DFT (r2SCAN) run on melt-quenched amorphous aluminum boron oxide (Al0.64B0.36O1.5) (remark: a learned potential made the glass) finished: static k value = 6.61
DFT (r2SCAN) run on melt-quenched amorphous SiBON (27.7 at.% Si, 9.2 at.% B, 51.1 at.% O and 12 at.% N) (remark: a learned potential made the glass) finished: static k value = 4.26
r2SCAN+rVV10 run on melt-quenched amorphous Se-As-Ge (27 at.% As and 22 at.% Ge, balance Se) (remark: a learned potential made the glass) finished: mass density ρ_m = 4.378 g cm⁻³, E-modulus = 19.9 GPa, average CN = 2.71, average bond length d_avg = 2.421 Å, energy of formation ΔE_f = -0.0998 eV per atom
DFT (r2SCAN) run on amorphous Zr62La20Y18 oxide (remark: a learned potential made the glass) finished: static k value = 23.9